First-principles data

an α-In2Se3-type Ga2Te3 monolayer (in a form with both metals fourfold, on its own relaxed lattice) was studied in r2SCAN+rVV10 (remark: not checked against measurements; the gap closes away from the polar form, so it's sensitive to the k-mesh; the polar form is unstable), where its energy relative to the polar form equals -120.67 meV per 5-atom cell.
An As atom occupying an O lattice site in ordered Hf0.5Zr0.5O2 (P-1) (ordered alloy, Wyckoff position 2i with 1 Hf, 2 Zr and 1 O neighbors at an average distance of 2.20 Å) was studied in r2SCAN, where its distance from the As atom to its nearest neighbour, O (charge +7) equals 1.77 Å, its displacement of the As atom from the lattice site (charge +7) equals 2.57 Å and its displacement of the As atom from the lattice site (charge +3) equals 1.87 Å.
Cu(hfac)(cod) adsorbed on Al-terminated θ-CuAl2(001) precovered with 15.9 Al per nm² (1.83 nm² cell, cod: 1,5-cyclooctadiene, hfac: hexafluoroacetylacetonate) was studied in RPBE//rev-vdW-DF2 (remark: the same calculation in rev-vdW-DF2 missed its lab check on clean surfaces; the surface itself rearranges), where its adsorption energy (negative if bound) equals -0.86 eV.
An O atom (bonded to 2 Ga and 1 Zn; 2.59 Å from the defect) at interstitial H (charge -1; as a hydroxyl; nearest metals Zn at 2.5 Å, Ga at 2.5 Å, Zn at 2.6 Å, Ga at 2.7 Å and Zn at 2.8 Å) in amorphous In-Ga-Zn-O (In:Ga:Zn = 1:1:2) was studied in LAK on r2SCAN geometries (remark: such values missed their lab check; a learned potential made the glass; metals trap two of the electrons, and in HSE06 such forms are almost never as stable as charge +1; includes a lasting rearrangement of the glass), where its quadrupole coupling C_Q of ¹⁷O equals 4.80 MHz.
A La atom occupying a Hf lattice site in o-hafnia (Pca2_1) (μ_tot(q = 0) = 1 μB, μ_tot(q = -1) = 0 μB) was studied in HISS (remark: the same atoms are lower as another defect; such values missed their lab check), where its emission width at 0 K (electron capture at charge 0) equals 0.66 eV.
indiffusion of atomic fluorine at the nickel/silicon-terminated NiSi(111) surface (axis convention b < a < c, the least-bound F of an adlayer with θ(F) = 5.2 nm⁻² (4 per cell), other F atoms remaining on the surface, hop from the preferred adsorption site to the preferred site 0–2.15 Å deep) was studied in rev-vdW-DF2 (remark: not checked against measurements; a whole plane shifted sideways, so it may depend on the slab's size; the saddle leads to a state with another adatom moved), where its overall barrier (without zero-point energy) equals 4.14 eV and its zero-point correction to the barrier equals -0.01 eV.
P on Zn's site in MgZn3Se4 (P-43m) (an ordered alloy) was studied in r2SCAN, where its Bader charge of the P atom (defect charge +3) equals 0.56 e, its Bader charge of the P atom (defect charge +2) equals 0.49 e, its Bader charge of the P atom (defect charge +1) equals 0.49 e, its Bader charge of the P atom (defect charge 0) equals 0.30 e and its Bader charge of the P atom (defect charge -1) equals 0.04 e.
Within G0W0@ωB97X-D3(BJ)//ωB97X-D3(BJ), gaseous ZnH(OiPr) (name: hydrido(isopropoxo)zinc) (remark: not checked against measurements) is found to have a binding energy of occupied level 14 (counted from the highest, with levels of like energy grouped) of 24.3 eV and a binding energy of occupied level 15 (counted from the highest, with levels of like energy grouped) of 29.7 eV.
Within CCSD(T)//ωB97X-D3(BJ), the gas-phase dissociative ionization e⁻ + ZrH(vinyl)3 → Zr(vinyl)3⁺ (rearranged) + H + 2 e⁻ (remark: not checked against measurements) is found to have a thermochemical threshold energy at 0 K of 8.88 eV.
Within DLPNO-CCSD(T)/CBS//B3LYP-D4 plus ωB97M-V/SMD solvation, HF2⁻-induced Si–Si cleavage of Si(SiH3)F2-SiH3 in water (cluster model for Si) (1 further explicit water, etchant at 1 mol/L, associative path) (remark: this method missed its lab check; with so few waters the barrier may be far off) is found to have a Gibbs energy barrier at 25 °C (largest rise from the reactants or any minimum reached first) of 58.4 kJ/mol and a log10 of the Eyring rate per bond in s⁻¹ (25 °C, 1 mol/L of etchant) of 2.6.
monoclinic HfO2, space group P21/c, with Ba on 3.12% and W on 3.12% of cation sites (unstressed, disorder represented by a single Hf30BaWO64 quasirandom cell) was studied in r2SCAN+rVV10, where its mean Born effective charge of Ba equals 2.90 e, its mean Born effective charge of Hf equals 5.17 e, its mean Born effective charge of W equals 6.74 e and its mean Born effective charge of O equals -2.57 e.
Within r2SCAN ΔSCF on r2SCAN+rVV10 geometries, a C atom (in a molecule with no bond to the surface; bonded to 3 H and C; one of 3 alike) of intact adsorbed GaEt3 on Ru(0001), with a full layer of H in fcc hollows (coverage 0.99 per nm²) (remark: not checked against measurements) is found to have a core-level C 1s binding-energy shift (relative to C bonded to 3 H and C in gaseous GaEt3, after adding the adsorbate-free surface's work function) of -1.44 eV, an initial-state part of the C 1s shift (relative to C bonded to 3 H and C in gaseous GaEt3, after adding the adsorbate-free surface's work function) of 0.08 eV and a final-state (screening) part of the C 1s shift (relative to C bonded to 3 H and C in gaseous GaEt3, after adding the adsorbate-free surface's work function) of -1.52 eV.
Within r2SCAN+rVV10, a surface Al atom (bonded to H and 3 N; 0.1 Å below the adsorbate-free surface's top heavy atom) beside intact adsorbed SiH3(NMe2) on pristine AlN (10-10) facet (adsorption density 1.08 nm⁻²) (remark: at best metastable, as a reacted form is lower) is found to have a bond length Al-H of 1.66 Å, a shortest bond length Al-N of 1.79 Å and a longest bond length Al-N of 1.88 Å.
Within r2SCAN on HSE06 geometries, a Fe atom occupying an In lattice site in indium(III) phosphide (InP) (charge -1, spin 2, about D2d symmetry, nucleus: P with 4 In at 2.56 to 2.57 Å, 6.42 Å from the atom with the most spin, mean of 8 alike) is found to have a net spin on the atom (in its Voronoi cell) of 0.007 electrons.
Within HSE06 ΔSCF on r2SCAN geometries, a Ga atom (neighbours O at 1.89, 1.93, 1.98, 1.99 and 2.00 Å; nearest metal Ga at 2.86 Å; 2.42 Å from the defect) at interstitial H (charge +1; as a hydroxyl; nearest metals Ga at 2.4 Å, In at 2.8 Å, Ga at 2.8 Å, Ga at 3.0 Å and In at 3.1 Å) in amorphous In-Ga-Zn-O (In:Ga:Zn = 1:4:1) (remark: not checked against measurements; a learned potential made the glass; without the cell's charged background, about 0.2 eV higher per unit of positive charge) is found to have a core-level Ga 2p binding-energy shift (relative to its element's mean in the defect-free film) of 0.19 eV.
Within HSE06 on r2SCAN geometries, an O atom (bonded to 2 In, 1 Ga and 1 Zn; 3.94 Å from the defect) at an O vacancy holding one H (charge -1; as H on metal; the missing O was bonded to 1 Ga and 2 Zn; nearest metals Zn at 1.4 Å, Ga at 1.8 Å, Zn at 2.0 Å, Zn at 3.4 Å and In at 3.6 Å) in amorphous In-Ga-Zn-O (In:Ga:Zn = 1:1:4) (remark: such values missed their lab check; a learned potential made the glass; it may ionize in a larger cell; metals trap two of the electrons, and in HSE06 such forms are almost never as stable as charge +1) is found to have a quadrupole coupling C_Q of ¹⁷O of 3.78 MHz.
Within r2SCAN, Br-doped ZnSe (F-43m, 3.4×10²⁰ cm⁻³, 1.56% of Se sites substituted) (host at its undoped r2SCAN lattice constants, with an ordered array of neutral impurities) (remark: not checked against measurements) is found to have a mean linear lattice strain if the cell were freed of 0.224 %, a linear lattice strain per dopant density of 6.53 Å³ and a computed change in the band gap from the dopants' lattice strain alone of -0.029 eV.
An N atom (in C3H10NOSn; bonded to 2 C and Sn, and to Zn of the surface) of the adsorbed product of the step O-SnMe(NMe2)2* + H2O → O-SnMe(NMe2)(OH)* + HNMe2 (earlier: SnMe(NMe2)3 binds at O-H and loses NMe2 as HNMe2) on hydroxylated wurtzite ZnO(0001), with 5.6 bridging OH per nm² (coverage 0.92 per nm²) was studied in r2SCAN+rVV10 (remark: the slab has an unscreened polarization field; the product may have lower forms), where its bond length N-C equals 1.46 Å, its bond length N-Sn equals 2.19 Å, its bond length N-Zn (to the surface) equals 2.06 Å and its height above the adsorbate-free surface's top heavy atom equals 0.8 Å.
Within HSE06 on r2SCAN geometries, an H atom (neighbours Ga at 1.56 Å (which has 3 O), In at 2.22 Å (4 O); nearest O at 2.43 and 2.44 Å) at an O vacancy with one H 2.8 Å away (charge -1; as H on metal; the missing O was bonded to 2 In and 2 Ga; the metals nearest to the vacant site are In at 1.8 Å, Ga at 1.9 Å, In at 2.2 Å, Ga at 2.5 Å and Ga at 3.6 Å) in amorphous In-Ga oxide (In:Ga = 2:1) (remark: such values missed their lab check, which had only other elements; a learned potential made the glass; metals trap two of the electrons, and in HSE06 such forms are almost never as stable as charge +1; includes a lasting rearrangement of the glass) is found to have a quadrupole coupling C_Q of ²H of 0.087 MHz and a field-gradient asymmetry η of 0.12.
An O atom (bonded to 1 In, 1 Ga and 1 Zn; 3.73 Å from the defect) at interstitial H (charge -1; as H on metal; nearest metals In at 1.8 Å, In at 2.2 Å, Zn at 2.4 Å, Ga at 3.1 Å and Ga at 3.3 Å) in amorphous form of InGaZnO4 was studied in LAK on r2SCAN geometries (remark: such values missed their lab check; a learned potential made the glass; usually not the lowest form at this charge; includes a lasting rearrangement of the glass), where its quadrupole coupling C_Q of ¹⁷O equals -3.07 MHz.
Within rev-vdW-DF2, the band of the wag of SH2 bonded to Zn (mixed with the rock of SH2 bonded to Zn; the lower in wavenumber of 2 such; one mode per cell) at the reacting site after the step S-H* + SiMe3(NMe2) → S-SiMe3* + HNMe2 on zinc-blende ZnS(110) with 1 ML of H2S (one per surface Zn), one-third dissociated into SH and H (slab model with a cell area of 1.2 nm²) (remark: the product may have lower forms) is found to have a harmonic wavenumber of 506 cm-1.
Within rev-vdW-DF2, an ordered monolayer of the amine C12H27N (R-NH2 → RNH2*, R = dodecyl) on bare Ag(111) substrate (areal density 5.56 nm⁻², 2-molecule supercell) (remark: not checked against measurements; not every molecule is bonded to the surface) is found to have a reaction energy per molecule (from the uncoated surface and the gas, negative if favourable) of -1.49 eV and a reaction energy per area (from the uncoated surface and the gas, negative if favourable) of -8.3 eV/nm².
Within HSE06, an Os atom occupying an In lattice site in bixbyite indium(III) oxide (charge +1, spin 1, on the In site with 6 O at a mean 2.18 Å, about Ci symmetry, nucleus: In with 6 O at 2.11 to 2.22 Å, 3.83 Å from the atom with the most spin, mean of 2 alike) is found to have a quadrupole coupling eQVzz/h of ¹¹⁵In of -140 MHz, a field-gradient asymmetry η of 0.30, a net spin on the atom (in its Voronoi cell) of 0.003 electrons, a net s spin on the atom (in its PAW sphere) of 0.002 electrons, a net p spin on the atom (in its PAW sphere) of 0.002 electrons and a net d spin on the atom (in its PAW sphere) of 0.001 electrons.
Within ωB97M-V/SMD//B3LYP-D4, the first transition state in the aqueous oxidation of the Si-Ge bond of SiH3-GeH3 (a cluster model of SiGe) by H2O2 with NH3 (3 further explicit waters, etchant at 1 mol/L, its parts already together, multistep oxidation; at this point: Si-O forms) is found to have a Si-Ge Wiberg bond order (bond to the leaving group) of 0.97, an intrinsic atomic orbital charge on the central Si of 0.49 e, an intrinsic atomic orbital charge on the leaving Ge of 0.19 e and a Si-O Wiberg bond order (forming bond) of 0.16.